Computed values

Crystal	Space group	System	Method	Remark	Electron effective mass m* [mₑ]
CCl₃F₃Si	C2/m	-	r²SCAN+D3(BJ)	-	2.09
β-Zn₂V₂O₇	C2/m	-	HSE06	doubtful: the cells may differ in a second way, such as a distortion that only some of them made, so their differences needn't come from the stated change	1.31
C₁₃H₆F₃I₂N	P2₁2₁2₁	at 6 GPa	HSE06+D3	-	2.72
cubic KNbO₃	-	at 12 GPa	PBEsol	-	0.37
AgAlS₂	Pna2₁	+3% uniaxial strain along [001], other dimensions held	PBEsol	-	0.20
La₂BiAsO₄Te₂	Amm2	-	PBEsol	doubtful: the gap is so narrow that the bands may be inverted	0.14
PbSr₄O₅	C2/m	on the lattice of BaSr4O5	r²SCAN	doubtful	1.64
CsRb₂BiO₄	I4̄2m	-	HSE06	-	0.58
C₆Br₆	P2₁/c	+0.75% biaxial strain in the (100) plane	r²SCAN+D3(BJ)	-	0.62
SrCaHf2O6	P4/mmm	on the lattice of SrPbHf2O6	PBEsol	-	0.49
NaAlS2	P-3m1	-	LDA	-	0.45
Zn₂CdSe₃	Cmc2₁	-	PBEsol	-	0.08
HgPb2SnS4	C2/m	-	r²SCAN	doubtful: the gap is so narrow that the bands may be inverted	0.25
ordered Sn₀.₂₅Ge₀.₁₂₅Si₀.₆₂₅	Cmm2	-	LDA	doubtful: the gap is so narrow that the bands may be inverted	0.66
C₂₂H₁₂N₂O₂S	P1̄	at 3 GPa	HSE06+D3(BJ)	doubtful: the cell isn't fully relaxed	3.48
Ruddlesden-Popper Ba₂SnO₄	-	at 3 GPa	TASK	-	0.45
Rb₂AgAuCl₅F	Fmm2	-	PBEsol	-	0.42
C₂₀H₂₈Se₄	P1̄	on the lattice of C20H28S4	HSE06+D3	-	1.26
Sc₆S₂Se₂Te₅	C2/m	-	r²SCAN+D3(BJ)	doubtful	0.60
C₂N₂Se	Pbca	-	r²SCAN	doubtful: the result may have an error that comes from the set-up or the analysis	1.40
Ba₄GeBr₁₀	I4/m	-	AM05	-	1.53
C₄H₁₁NO₂	P2₁/c	-	HSE06+D3(BJ)	-	1.15
PbZn₃S₂Se₂	Pmm2	-	PBEsol	-	0.37
PbZn₄S₃Se₂	R3m	-	HSE06	-	0.96
K3Na2Br5	I4/mmm	-	rSCAN	-	0.37
Li₂SnO₃	Cmc2₁	-	LDA	-	0.45
C₂H₆Cl₅TaTe	Cmc2₁	-	r²SCAN+D3(BJ)	doubtful	5.14
C₄H₈N₂O₂Se	P1̄	-	r²SCAN+D3(BJ)	doubtful	3.62
NbI₅	P1̄	at 8 GPa	r²SCAN+D3(BJ)	doubtful	1.23
C₃₂H₃₀O₈S₂	P1̄	at 2 GPa	rev-vdW-DF2	doubtful	3.73
ordered W₀.₅Mo₀.₅S₁.₅Te₀.₅	-	isolated sheet, +1.6% biaxial strain in its plane	r²SCAN	-	0.39
ordered Sn₀.₂Ge₀.₂Si₀.₆	C2/m	-	LDA	-	0.23